Calculated properties

With r2SCAN+rVV10, we obtain for a slab model of the orthorhombic Pbcn Hf0.5Zr0.5O2 (111) surface (free-standing, 5 cation layers) (indices in the a, b, c = 4.9, 5.7, 5.2 Å setting, Hf/Zr alternating plane by plane, after adsorption of 4 H2O per side per 48 Å² cell) (remark: not checked against measurements) a ΔE vs. bulk m-phase (P21/c) and free H2O at 0 K of 41.4 meV per cation and a total energy of the corresponding bulk phase relative to the bulk m-phase (P21/c) of 131.9 meV per cation.
With r2SCAN+rVV10, we obtain for a free-standing (100) film of 6 cation layers cut from monoclinic (P21/c) HfO2 (with 3 H2O taken up on each face per 27 Å² cell) (remark: not checked against measurements) a ΔE vs. bulk m-phase (P21/c) and free H2O at 0 K of -128.8 meV per cation.
Calculations on a Pca2_1 ZrO2 (010) slab in vacuum (6 cation layers) (c-axis polarization, 2 H2O added to each side of the slab, in-plane cell area 27 Å²) with HSE06 on r2SCAN+rVV10 geometries (remark: not checked against measurements) yield a ΔE vs. bulk m-phase (P21/c) and free H2O at 0 K of 47.1 meV per cation and a total energy of the corresponding bulk phase relative to the bulk m-phase (P21/c) of 62.7 meV per cation.